First-principles data

When Pt5Cd [P4/mmm] is calculated with MACE-MPA-0 (machine-learned potential), the G_VRH is 56.06 GPa, the VRH Young's modulus is 154.4 GPa, the elastic stiffness constant C11 is 291.4 GPa, the elastic stiffness constant C12 is 143.1 GPa, the elastic stiffness constant C13 is 188.1 GPa and the elastic stiffness constant C33 is 256.3 GPa.

When ZrPtZn [Cmcm] is calculated with PBEsol, the lowest Γ-point phonon frequency excluding acoustic modes (imaginary reported as negative) is 73.27 cm-1, the λ_e-ph is 0.724 and the conduction-electron mean free path at room temperature is 4.145 nm.

When β-LiAl (+1.5% biaxial strain in the (110) plane) is calculated with r2SCAN+D3(BJ)-ATM (remark: doubtful: the differences between the cells may be largely numerical noise or rounding), the ⟨ρλ⟩ (orientational average) is 42.10 10⁻¹⁶ Ω m².

When LaPtSb [Cmcm] is calculated with r²SCAN, the volume per atom is 25.5 Å3/atom.